Calculated properties

| Compound | System | Functional | Remark | Result |
|---|---|---|---|---|
| thermal ALD of MoSi2 on Mo/Si-terminated tetragonal MoSi2(110) from MoF6, then SiH3CH3 | doses: 10 Pa for 2 s then 100 Pa for 10 s, with 5 s purges | a mean-field microkinetic model on optB88-vdW//rev-vdW-DF2 (worse than guessing on published processes) | this model missed its lab check; saturation is unsure, as dense layers rebuild the surface; no growth of MoSi2, with solid C favoured; that may be false, as this functional puts deposition too far uphill | net areal density of Mo atoms added per cycle at 400 °C 0.00 atoms/nm²; net areal density of Si atoms added per cycle at 400 °C 0.00 atoms/nm² |
| thermal ALD of Mo5Si3 on Si-terminated Mo5Si3(110) from MoO2Cl2, then SiCl4, then H2 | doses: 10 Pa for 2 s then 100 Pa for 10 s then 100 Pa for 10 s, with 5 s purges | a mean-field microkinetic model on optB88-vdW//rev-vdW-DF2 (worse than guessing on published processes) | this model missed its lab check; saturation is unsure, as dense layers rebuild the surface; no growth of Mo5Si3, with solid SiO2 favoured; that may be false, as this functional puts deposition too far uphill | net areal density of Mo atoms added per cycle at 100 °C 0.00 atoms/nm²; net areal density of Si atoms added per cycle at 100 °C 0.00 atoms/nm²; net areal density of Mo atoms added per cycle at 200 °C 0.00 atoms/nm²; net areal density of Si atoms added per cycle at 200 °C 0.00 atoms/nm²; net areal density of Mo atoms added per cycle at 300 °C 0.00 atoms/nm²; net areal density of Si atoms added per cycle at 300 °C 0.00 atoms/nm² |
| thermal ALD of Mo on Mo(111) using sequential pulses of Cp2MoH2, O3 and H2 | doses: 10 Pa for 2 s then 100 Pa for 10 s then 100 Pa for 10 s, with 5 s purges | a mean-field microkinetic model on r2SCAN+rVV10//rev-vdW-DF2 (worse than guessing on published processes) | this model missed its lab check; the precursor already loosens a ligand as it lands; the model has no sink for the precursor's carbon, so any that stays limits growth; saturation is unsure, as dense layers rebuild the surface; self-limited growth, with solid MoO2 favoured | net areal density of Mo atoms added per cycle at 300 °C 2.0 atoms/nm² |